Computed values

Within r²SCAN, thiospinel Zr2CuS4 is found to have a mean atoms-in-molecules (AIM) basin volume for Cu of 13.9 Å³, a mean atoms-in-molecules (AIM) basin volume for Zr of 12.9 Å³ and a mean atoms-in-molecules (AIM) basin volume for S of 25.3 Å³.

TcYb2H6 (Fm-3m) was studied in r²SCAN, where its abs(CQ) for H equals 0.052 MHz and its highest zero-field quadrupole resonance frequency of the H nuclei equals 0.039 MHz.

Within r2SCAN+rVV10, NpCeRb2S4 (P2/m) is found to have an electron effective mass along an axis tilted 15 degrees from [10−1] of 0.66 m0, a me* along b of 0.80 m0 and an electron effective mass along an axis tilted 10 degrees from [101] of 0.83 m0.

Within r²SCAN, SmCH (C2/m) is found to have a ħω_p (intraband, unscreened) of 3.25 eV, an unscreened plasma energy (minimum over polarisation directions) of 2.59 eV, a lowest plasmon energy of 3.44 eV, a width of the transparency window above the plasmon of 0.00 eV, a −ε′/ε″ (633 nm) of 0.31 and a solar absorptance of an opaque sample of 48 %.

Within r²SCAN, CuTaTe2 (P21/m) is found to have a ρλ along the worst axis of 71.6 ×10⁻¹⁶ Ω m².

SnAu2BaSe4 (Ama2) was studied in r2SCAN+rVV10, where its mean atoms-in-molecules (AIM) basin volume for Ba equals 28.5 Å³, its mean atoms-in-molecules (AIM) basin volume for Au equals 26.7 Å³, its mean atoms-in-molecules (AIM) basin volume for Sn equals 20.6 Å³ and its mean atoms-in-molecules (AIM) basin volume for Se equals 31.1 Å³.

Within r²SCAN, IrZrMg (Pnma) is found to have an ε′(633 nm) of 5.0 and an Im(ε) at 633 nm of 20.

Cu3GeO2(PO4)2 (P21/m) was studied in r²SCAN, where its stiffness matrix element C46 equals 19.0 GPa.